According to transition-state theory on r2SCAN+rVV10, Mo(CO)6 adsorbed on (101)-oriented α-cristobalite SiO₂ capped with 4.9 NH₂ per nm² of surface (1.63 nm² supercell) (remark: not checked against measurements; the slab has a lower form; the surface is metastable, as it has a lower form) has an Arrhenius activation energy of molecular desorption at 250 °C of 0.41 eV, a log10(ν_des / s⁻¹) for desorption of the intact molecule at 250 °C of 16.7, a log10 of the rate constant for non-dissociative desorption in s⁻¹ at 150 °C of 11.8 and a log10 of the rate constant for non-dissociative desorption in s⁻¹ at 250 °C of 12.7.
At the rev-vdW-DF2//r2SCAN+rVV10 level, the reaction WF5* + H2 → WHF4* + HF on O-WF₅*-bearing amorphous HfO₂ surface with 6.7 OH per nm², made by O-H* + WF₆ → O-WF₅* + HF (1.19 nm² supercell) (remark: not checked against measurements; one patch of a glass that a learned potential made; the precursor's own reaction is doubtful) shows an activation barrier relative to the adsorbed state of 1.63 eV, a ΔE_TS (vs. separated reactants) of 1.53 eV, an E(adsorbed products) − E(separated reactants) of 0.55 eV, a reaction energy to the fully separated products, referenced to the separated reactants of 0.89 eV and a desorption energy E_des of the gas-phase product of 0.34 eV.
At the optB88-vdW//r2SCAN+rVV10 level, the reaction AlCl3 → AlCl2* + Cl* at a full inhibitor layer of butanethiol (bound by BuSH → C4H9S* + ½ H2; 5.9 per nm²), less one molecule per cell, on Mo(110) (clean surface) (1.54 nm² supercell) (remark: not checked against measurements) shows an E(adsorbed products) − E(separated reactants) of -1.64 eV.
At the r2SCAN+rVV10 level, the reaction Hf(MeCp)2Me2 → Hf(MeCp)2Me* + Me* (Hf(MeCp)2Me2 = dimethylbis(methylcyclopentadienyl)hafnium) on disordered RuO2 layer on Ru(0001), with 3.8 OH per nm² (a model of ruthenium's native oxide) (1.57 nm² cell) (remark: not checked against measurements; one patch of a glass that a learned potential made) shows an E(adsorbed products) − E(separated reactants) of -2.73 eV.